According to HISS, MoTa2 (space group C2/m) has a DOS within ~0.4 eV of EF of 0.625 states/eV per atom.